Calculated properties

[HSE06 + spin-orbit coupling] AsSe2 (C2): undoped conductivity over relaxation time (900 K) = 0.00029 ×10¹⁸ per Ω m s
[r2SCAN + spin-orbit coupling] Ti3Ni4Sb4 (I-42m) (remark: The undoped crystal's own electrons and holes change the coefficient by 10 μV/K or more up to 10¹⁸ per cm³ at 600 K and up to 10²⁰ at 900 K, and the second set's often at heavier doping and lower temperature too. Those values, of which some even have their sign reversed, hang on the gap, and on giving electrons and holes the same relaxation time. HSE06 gives these bands a gap of 0.81 eV): undoped conductivity over relaxation time (600 K) = 0.014 ×10¹⁸ per Ω m s, undoped conductivity over relaxation time (900 K) = 0.26 ×10¹⁸ per Ω m s
[HSE06 + spin-orbit coupling] wurtzite BP (P63mc): undoped conductivity over relaxation time (900 K) = 0.00017 ×10¹⁸ per Ω m s
[HSE06 + spin-orbit coupling] Ba3Si2P4 (C2/c): undoped conductivity over relaxation time (600 K) = 4.2e-05 ×10¹⁸ per Ω m s, undoped conductivity over relaxation time (900 K) = 0.0043 ×10¹⁸ per Ω m s
[r2SCAN + spin-orbit coupling] BaAu2GeSeS3 (P1) (remark: The undoped crystal's own electrons and holes change the coefficient by 10 μV/K or more up to 10¹⁸ per cm³ at 900 K, and the second set's often at heavier doping and lower temperature too. Those values hang on the gap, and on giving electrons and holes the same relaxation time. r2SCAN usually makes a gap too narrow. HSE06 gives these bands a gap of 1.44 eV): undoped conductivity over relaxation time (600 K) = 0.00027 ×10¹⁸ per Ω m s, undoped conductivity over relaxation time (900 K) = 0.012 ×10¹⁸ per Ω m s
[HSE06 + spin-orbit coupling] InAlSb2 (I-42d): undoped conductivity over relaxation time (600 K) = 4.8e-05 ×10¹⁸ per Ω m s, undoped conductivity over relaxation time (900 K) = 0.0047 ×10¹⁸ per Ω m s
[r2SCAN + spin-orbit coupling] LaSe2 (P21/c) (remark: The undoped crystal's own electrons and holes change the coefficient by 10 μV/K or more up to 10¹⁸ per cm³ at 600 K and up to 10¹⁹ at 900 K, and the second set's often at heavier doping and lower temperature too. Those values hang on the gap, and on giving electrons and holes the same relaxation time. r2SCAN usually makes a gap too narrow. HSE06 gives these bands a gap of 0.66 eV): undoped conductivity over relaxation time (third, 300 K) = 0.00012 ×10¹⁸ per Ω m s, undoped conductivity over relaxation time (third, 600 K) = 0.027 ×10¹⁸ per Ω m s, undoped conductivity over relaxation time (third, 900 K) = 0.20 ×10¹⁸ per Ω m s
[HSE06 + spin-orbit coupling] antiperovskite Ca3SnO (Pm-3m): undoped conductivity over relaxation time (300 K) = 0.014 ×10¹⁸ per Ω m s, undoped conductivity over relaxation time (600 K) = 0.36 ×10¹⁸ per Ω m s, undoped conductivity over relaxation time (900 K) = 1.3 ×10¹⁸ per Ω m s